Within r²SCAN, Ag2CdSiTeS3 in Cm is found to have a refractive index n_b (E ∥ b) of 2.531, an index of refraction (polarization at polar angle 42° from z, azimuth 180° from x) of 2.575 and an index of refraction (polarization at polar angle 48° from z, azimuth 0° from x) of 2.646.